Simulation summary

Q: What does r2SCAN+rVV10 give for a supported 3-atom Pd cluster on adsorbate-free C54-TiSi2(001) (lowest form found, including any reaction with the surface) (remark: this method missed its lab check; may include a change of the surface itself; it reacts with the surface, and a lower structure may well be missing; the thin slab distorts; the surface is metastable, as it has a lower form)?
A: The cluster binding energy per atom vs. separated adatoms on the surface (positive = bound) is -0.29 eV and the average binding energy per atom of the supported cluster, free-atom reference (positive = bound) is 5.29 eV.

Q: What does PBEsol give for a 3-atom Mn cluster on bare GaN(10-10) (lowest form found, unreacted with the surface) (remark: the same calculation in r2SCAN+rVV10 missed its lab check; the intact adatom is only metastable)?
A: The cluster binding energy per atom vs. separated adatoms on the surface (positive = bound) is 0.26 eV and the single-atom removal energy, referenced to an isolated adatom on the surface is 0.21 eV.

Q: What does r2SCAN+rVV10 give for In 5-mer on Si(111) with a complete CH3 termination of one CH3 on every top Si atom (lowest form found, unreacted with the surface) (remark: this method missed its lab check)?
A: The cluster binding energy per atom vs. separated adatoms on the surface (positive = bound) is 1.26 eV, the single-atom removal energy, referenced to an isolated adatom on the surface is 1.68 eV, the average binding energy per atom of the supported cluster, free-atom reference (positive = bound) is 1.53 eV and the dissociation energy into adsorbed 3-atom and 2-atom clusters is 2.25 eV.

Q: What does rev-vdW-DF2 give for a 6-atom Pd cluster on bare β-Si3N4(0001) (lowest form found, unreacted with the surface) (remark: the same calculation in r2SCAN+rVV10 missed its lab check; a larger cell may hold a lower, longer shape; the surface is metastable, as it has a lower form; the flat form isn't level)?
A: The cluster binding energy per atom vs. separated adatoms on the surface (positive = bound) is -0.10 eV, the single-atom removal energy, referenced to an isolated adatom on the surface is -0.10 eV, the E/atom above the bulk metal is 0.08 eV, the average binding energy per atom of the supported cluster, free-atom reference (positive = bound) is 3.95 eV, the dissociation energy into adsorbed 4-atom and 2-atom clusters is -0.30 eV and the dissociation energy into adsorbed 3-atom and 3-atom clusters is -0.77 eV.

Q: What does PBEsol give for a 3-atom Fe cluster on bare InP(110) (lowest form found, including any reaction with the surface) (remark: the same calculation in r2SCAN+rVV10 missed its lab check; an atom lies within the surface; it reacts with the surface, and a lower structure may well be missing)?
A: The cluster binding energy per atom vs. separated adatoms on the surface (positive = bound) is 0.54 eV, the E/atom above the bulk metal is 0.82 eV and the average binding energy per atom of the supported cluster, free-atom reference (positive = bound) is 4.83 eV.

Q: What does r2SCAN+rVV10 give for Zn_6 on F-terminated TiN(111), F filling every site of the next N layer (lowest form found, unreacted with the surface) (remark: this method missed its lab check; a larger cell may hold a lower, longer shape; an idealized termination)?
A: The cluster binding energy per atom vs. separated adatoms on the surface (positive = bound) is 0.35 eV, the single-atom removal energy, referenced to an isolated adatom on the surface is 0.43 eV, the E/atom above the bulk metal is 1.22 eV, the average binding energy per atom of the supported cluster, free-atom reference (positive = bound) is 0.47 eV, the dissociation energy into adsorbed 4-atom and 2-atom clusters is 0.67 eV and the dissociation energy into adsorbed 3-atom and 3-atom clusters is 1.06 eV.

Q: What does RPBE give for an adsorbed manganese cluster of 6 atoms on clean NiAl(110) (lowest form found, unreacted with the surface) (remark: the same calculation in r2SCAN+rVV10 missed its lab check)?
A: The cluster binding energy per atom vs. separated adatoms on the surface (positive = bound) is 0.24 eV, the single-atom removal energy, referenced to an isolated adatom on the surface is 0.29 eV, the average binding energy per atom of the supported cluster, free-atom reference (positive = bound) is 2.56 eV, the dissociation energy into adsorbed 4-atom and 2-atom clusters is 0.81 eV and the dissociation energy into adsorbed 3-atom and 3-atom clusters is 0.82 eV.

Task: estimate the r2SCAN+rVV10 result for a 2-atom Re cluster on Cu(111) (lowest form found, unreacted with the surface) (remark: this method missed its lab check).
Answer: cluster binding energy per atom vs. separated adatoms on the surface (positive = bound) 1.21 eV, single-atom removal energy, referenced to an isolated adatom on the surface 2.42 eV, E/atom above the bulk metal 3.62 eV and average binding energy per atom of the supported cluster, free-atom reference (positive = bound) 4.34 eV

Task: estimate the rev-vdW-DF2 result for a 2-atom Re cluster on the hydroxylated m-HfO2 (-111) surface, with terminal and bridging OH coverages of 2.3 and 2.3 nm⁻² (lowest form found, including any reaction with the surface) (remark: the same calculation in r2SCAN+rVV10 missed its lab check; may include a change of the surface itself; it reacts with the surface, and a lower structure may well be missing).
Answer: cluster binding energy per atom vs. separated adatoms on the surface (positive = bound) 1.72 eV

Q: What does PBEsol give for Sn4 supported on trimethylsilylated α-cristobalite SiO2(101) with OSiMe3 and OH surface densities of 2.4 and 2.4 nm⁻², respectively (lowest form found, unreacted with the surface) (remark: the same calculation in r2SCAN+rVV10 missed its lab check; an atom lies within the surface; includes the cost of raising sunken adatoms to the surface)?
A: The cluster binding energy per atom vs. separated adatoms on the surface (positive = bound) is 2.00 eV.

Q: What does PBEsol give for Sn_n (n = 2) on O-precovered W(110) (½ ML O in threefold hollows, 2×1 periodicity) (lowest form found, unreacted with the surface) (remark: the same calculation in r2SCAN+rVV10 missed its lab check)?
A: The cluster binding energy per atom vs. separated adatoms on the surface (positive = bound) is 0.03 eV and the single-atom removal energy, referenced to an isolated adatom on the surface is 0.07 eV.

Q: What does r2SCAN+rVV10 give for an adsorbed niobium cluster of 3 atoms on clean GaAs(110) (lowest form found, unreacted with the surface) (remark: this method missed its lab check; an atom lies within the surface; the flat form isn't level)?
A: The cluster binding energy per atom vs. separated adatoms on the surface (positive = bound) is 1.19 eV, the E/atom above the bulk metal is 1.30 eV and the average binding energy per atom of the supported cluster, free-atom reference (positive = bound) is 5.46 eV.